Calculated properties

K2GeSe3 (P-1, #2), V_K, 2i Wyckoff site with reduced coordinates (0.1, 0.2, 0.12); r2SCAN+rVV10 with HSE06 band edges (remark: further charges may be stable); emission FWHM at 300 K for electron capture in charge state 0 0.53 eV